Computed values

crystal; case; theory; remark; result
(2×1)-reconstructed Ge(100) with SH/H-capped dimers (one of each per dimer), every SH on the same side of the row; etch step (*Ge)2(*GeH)Ge(SH) + H2O(g) + H2O(g) → (*Ge)2(*GeH)Ge(OH) + H2O(g) + H2S(g) (H2O replacing SH, with a second H2O as the proton's relay), at a site where one Ge atom starts bonded to S at 2.26, Ge at 2.45, Ge at 2.46, Ge at 2.50 Å, 1.28 nm² cell; ωB97M-V//r2SCAN+rVV10 with a CCSD(T) cluster correction; r2SCAN+rVV10 missed its lab check on barriers; "activation barrier relative to the adsorbed state 1.63 eV; saddle-point energy relative to the separated reactants 0.65 eV; ETS − E_products(ads) 0.30 eV; overall energy barrier, desorption included (largest energy rise from any state to any later state) 1.63 eV"
H-saturated Si(100)-2×1 (two H per dimer, one on each Si); reaction Si-H* + TaCl5 → Si-Cl* + TaHCl4 (ligand's swap with surface hydrogen), 1.18 nm² cell; rev-vdW-DF2//r2SCAN+rVV10; not checked against measurements; "energy barrier relative to the adsorbed reactants 0.97 eV; saddle-point energy relative to the reactant asymptote 0.19 eV; transition-state energy relative to the adsorbed products 0.28 eV; overall activation energy (maximum energy increase from any state to any later state, including desorption) 1.11 eV"
OH-terminated amorphous SiO2 (4.1 OH nm⁻²); "reaction O-H* + O-InEt2* → (O)2InEt* + C2H6 (later ligand exchange; following O-H* + InEt3 → O-InEt2* + C2H6; the grafted In is bonded to one O and one OH of the surface), 1.45 nm² cell"; RPBE//r2SCAN+rVV10; "r2SCAN+rVV10 missed its lab check on barriers; one patch of a glass that a learned potential made"; "activation energy Ea 1.25 eV; transition-state energy relative to the adsorbed products 1.53 eV"
monoclinic HfO2(001) bearing 7.6 bridging OH per nm² (hydroxylated); reaction O-H* + TiCl4 → O-TiCl3* + HCl (first ligand exchange), 1.06 nm² cell; RPBE//r2SCAN+rVV10; "r2SCAN+rVV10 missed its lab check on barriers; a lower path may exist"; "energy barrier relative to the adsorbed reactants 0.74 eV; saddle-point energy relative to the reactant asymptote 0.69 eV; backward barrier from an intermediate 0.49 eV"